Calculated properties

Crystal	Space group	System	Functional	Result	observed
Ba2NiCoO6	C2/m	-	r2SCAN+U	formation energy -1.9 eV per atom	-
copper iron disulfide	I-42d	-	r2SCAN+rVV10	density 4.29 g/cm³; cohesive energy 4.33 eV/atom	density 4.2 g/cm³
WSe2: monolayer WSe2 with 2 O and 1 H added, and 1 Se removed, structure 0e02e1	-	-	our DFT code (PBEsol)	energy from the start -0.26 eV	-
SrGaO(BO3)	Pccn	-	r²SCAN	formation energy -2.7 eV per atom	-
1.06 µm of InP, doped to 3e16 cm⁻³	-	-	GGA-PBEsol	energy above the binaries 0.0 meV per atom	-
LiBaBi	P6_3/mmc	-	HSE06+D3	calculated least direct gap 1.12 eV; density 6.33 g/cm³; energy above competing phases 13 meV/atom	-
LiMgPtSb	F-43m	compare: mixture	GGA-PBEsol	volume in PBEsol 16.84 Å³ per atom; formation energy in PBEsol -0.617 eV per atom	-
Pt3In2	R-3m	(0001) surface plane	RPBE	adsorption energy of COOH by RPBE -0.15 eV; adsorption energy of HCOO by RPBE -0.29 eV; adsorption energy of COOH less that of HCOO by RPBE 0.15 eV	-
TiCoGa4Ge	P4/mmm	-	GGA-PBE	formation energy -0.2 eV per atom	-
20 µm thick 3C-SiC layer doped at 7 × 10¹⁵ cm⁻³	-	-	VASP (mBJ)	breakdown voltage 819 V; peak field at breakdown 1.42 MV/cm; field at which electrons ionise 10⁴ times per cm 1.52 MV/cm	-
HgBe2F6	C2/c	-	r2SCAN+rVV10	density 4.99 g/cm³; energy above competing phases 43 meV/atom; cohesive energy 4.37 eV/atom	-
TiC electrode on a bilayer dielectric of 1.8-nm-thick HfO2 and 0.7-nm-thick SiO2 with 3 nitrogen atom(s) in the oxygen plane and 4 hafnium atom(s) in the contact plane	-	-	drift-diffusion with the PBEsol barrier (HSE06 oxide band edges)	threshold voltage -0.368 V	-
NaHf3Pd5	I4mm	-	r2SCAN+rVV10	density 11.02 g/cm³; energy above competing phases 104 meV/atom; cohesive energy 5.43 eV/atom; states at Fermi level 0.59 per eV per atom	-
Mg2B2O5	P-1	-	DD-r2SCANH	excess of the least direct gap over the band gap by DD-r2SCANH 0.10 eV	-
magnesium orthogermanate	Fd-3m	-	r²SCAN	density 4.39 g/cm³; cohesive energy 5.23 eV/atom	density 4.38 g/cm³ (spinel)
silicon (dopant: gallium, concentration: 10^20.12 atoms/cm³, growth temperature: 600 °C)	-	-	our DFT code (r2SCAN)	log10 of the holes per cm³ 20.12; supersaturation 0.270 eV	-